Computed values

Task: estimate the PBE0 result for the beryllium zinc sulfide BeZnS2 [P-4m2].
Answer: calculated smallest direct gap 4.930 eV

Q: What does DFT-HSE06 give for ZnAsP [Cm] (keeping the HgAsP lattice)?
A: The calculated smallest direct gap is 0.616 eV.

Task: estimate the DFT-HSE06 result for pyrite FeS2 (at 5 GPa).
Answer: calculated smallest direct gap 2.207 eV

Q: What does DFT (LDA) give for RbIF2 [P6_3/mmc] (keeping the CsIF2 lattice)?
A: The calculated smallest direct gap is 2.102 eV.

Task: estimate the r2SCAN+D3(BJ) result for CdBeZn2S4 [P3m1] (on the lattice of MgBeZn2S4).
Answer: calculated smallest direct gap 2.531 eV

Q: What does DFT-HSE06 give for ZnGa2GeO6 [R3]?
A: The calculated smallest direct gap is 4.491 eV.

Q: What does HSE06+D3 give for TeSe2 [C2] (uniaxial strain ∥ [010]: -2%)?
A: The calculated smallest direct gap is 1.760 eV, the energy relative to the unstrained cell is 0.539 meV/atom and the uniaxial stress, positive in tension is -0.263 GPa.

Task: estimate the evGW0@r2SCAN result for TiSrSi2O7 [Cmcm] (uniaxial strain ∥ [001]: -0.75%).
Answer: calculated smallest direct gap 7.688 eV

Task: estimate the DFT-HSE06 result for AgBC4N4 [P-43m].
Answer: calculated smallest direct gap 6.091 eV

Q: What does DD-r2SCANH give for IF3 [Cmc2_1]?
A: The calculated smallest direct gap is 4.917 eV.

Task: estimate the GFN1-xTB (tight binding) result for Ge2Si [P3m1] (-0.75% biaxial strain in the (0001) plane).
Answer: calculated smallest direct gap 1.024 eV

Task: estimate the DFT-HSE06 result for the barium scandium lithium oxide Ba2ScLiO4 [P4/mmm].
Answer: calculated smallest direct gap 3.257 eV

Task: estimate the DFT-HSE06 result for MgH4O2BrCl [Cm].
Answer: calculated smallest direct gap 5.727 eV

Task: estimate the MS1 result for CsIBr2 [R-3m].
Answer: calculated smallest direct gap 2.683 eV

Q: What does DFT-HSE06 give for the radium tin fluoride RaSnF6 [R-3] (at 12 GPa)?
A: The calculated smallest direct gap is 7.904 eV.

Task: estimate the DD-RSH-CAM result for the potassium scandium oxide KScO2 [P6_3/mmc].
Answer: calculated smallest direct gap 7.573 eV

Q: What does rev-vdW-DF2 give for the potassium sodium cadmium oxide KNaCdO2 [C2/m]?
A: The calculated smallest direct gap is 1.089 eV.

Q: What does r2SCAN0 give for CsRbCd2P2 [P-3m1]?
A: The calculated smallest direct gap is 1.874 eV.

Q: What does rVV10 give for the scandium cadmium aluminum oxide ScCdAlO4 [R3m]?
A: The calculated smallest direct gap is 2.170 eV.

Task: estimate the DD-PBE0 result for Mg2HfO4 [Fd-3m].
Answer: calculated smallest direct gap 7.320 eV

Q: What does B3PW91 give for the sodium lithium arsenide NaLi2As [R3m]?
A: The calculated smallest direct gap is 1.364 eV.

Task: estimate the DFT-r2SCAN result for Na3Ba2CaP2Bi [Amm2].
Answer: calculated smallest direct gap 1.157 eV

Task: estimate the DFT-HSE06 result for TiSi3C4 [P-4m2].
Answer: calculated smallest direct gap 2.216 eV

Q: What does DD-r2SCANH give for SnCdRbCsCl6 [R3]?
A: The calculated smallest direct gap is 4.668 eV.

Q: What does DFT-HSE06 give for Cd2Mg4Te3S3 [P1]?
A: The calculated smallest direct gap is 2.503 eV.

Task: estimate the r2SCANh result for SrLaNS [R3m].
Answer: calculated smallest direct gap 2.615 eV

Task: estimate the DFT-HSE06 result for the potassium tin zinc telluride K2SnZn2Te4 [C2/m].
Answer: calculated smallest direct gap 1.386 eV

Task: estimate the DFT (LDA) result for the hafnium sulfide HfS2 [R-3m] (uniaxial strain ∥ [0001]: +1%).
Answer: calculated smallest direct gap 1.796 eV

Task: estimate the DFT-HSE06 result for Ga3B2NP4 [R3m].
Answer: calculated smallest direct gap 0.385 eV and hole mass (harmonic mean over directions) 0.302 m_e

Q: What does DFT (LDA) give for YNaAs2O7 [C2] (uniaxial strain ∥ [100]: -1%)?
A: The calculated smallest direct gap is 3.846 eV.

Q: What does ωB97X give for SnCd4SiO8 [I-4]?
A: The calculated smallest direct gap is 7.400 eV.

Q: What does LAK give for the aluminum gallium telluride AlGaTe3 [Cc] (-1% biaxial strain parallel to (100))?
A: The calculated smallest direct gap is 1.185 eV.